| crystal | symmetry | case | functional | remark | result |
|---|---|---|---|---|---|
| reduced-density amorphous InGaZnO₄ (ρ = 4.75 g cm⁻³) | - | Zn atom (bonded to 4 O; 3.39 Å from the defect) at an O vacancy holding one H (charge -1; as H on metal; the missing O was bonded to 2 In, 1 Ga and 1 Zn; nearest metals Ga at 1.7 Å, Zn at 2.6 Å, In at 2.6 Å, In at 3.0 Å and Zn at 3.4 Å) | HSE06 on r²SCAN geometries | such values missed their lab check; a learned potential made the glass; it may ionize in a larger cell; metals trap two of the electrons, and in HSE06 such forms are almost never as stable as charge +1; includes a lasting rearrangement of the glass | ⁶⁷Zn NQCC (C_Q) -31.9 MHz |
| near-interface As dangling-bond trap with Al, Ga and In back bonds (one of each) for Al₂O₃ on As-terminated In₀.₅Ga₀.₅As(001) | - | 1.1 Å into the In0.5Ga0.5As from interface 1, the upper As-terminated (001) face of In0.5Ga0.5As against Al2O3, total charge 0, reaction: among the atoms of As• + H2O, a step that breaks O-H and forms As-H | HISS | one path at one site in one model; a more direct path may be much lower; may include a change elsewhere in the stack; not checked against measurements | E_TS − E_IS 0.49 eV |
| gas-phase electron-impact dissociative ionization CHF₂O + e⁻ → F⁺ + HCOF + 2e⁻ | - | parent molecule: difluoromethoxy radical | B2GP-PLYP-D3(BJ)//ωB97X-D3(BJ) | not checked against measurements | E_th (thermochemical, 0 K) 18.38 eV |
| isolated neutral P–Ga atom pair | - | lowest potential curve found, separated-atom asymptote set to zero | scalar-relativistic Hartree-Fock | not checked against measurements | V(r = 0.5 Å) 916.6 eV; V(r = 0.6 Å) 522.2 eV; V(r = 0.7 Å) 293.3 eV; V(r = 0.8 Å) 172.0 eV; V(r = 0.9 Å) 106.5 eV; V(r = 1 Å) 68.95 eV |
| Cu | Fm-3m | interstitial H, most stable site, H next to 6 Cu, H taken from H2 gas | DFT-r2SCAN | - | energy of solution ΔE_sol (ZPE not included) 0.45 eV; ZPE-corrected solution energy 0.45 eV |
| HMe-amd adsorbed on Si-terminated CoSi2(111) | - | HMe-amd: N,N'-dimethylacetamidine | rev-vdW-DF2 | this method missed its lab check | chemisorption or physisorption energy (negative if bound) -1.53 eV; formation energy E_f with respect to gaseous CH₄, NH₃ and H₂ 3.01 eV |
| amorphous indium gallium zinc oxide (In:Ga:Zn = 3:1:1 in atomic ratio) with interstitial hydrogen | - | - | HISS | a learned potential made the glass; not checked against measurements; some of its traps are shallow in r2SCAN, and may ionise in a larger cell | standard deviation over samples of the +1/-1 occupancy level, each charge at its most stable site 0.17 eV |
| the reaction Ru(CH2CHCHCH)(PhEt)* → Ru(PhEt)* + CH2CHCHCH* on Ru(10-11) | - | PhEt: ethylbenzene | rev-vdW-DF2 | this method puts whole depositions too far uphill | reaction energy at infinite separation of the adsorbed species -0.39 eV |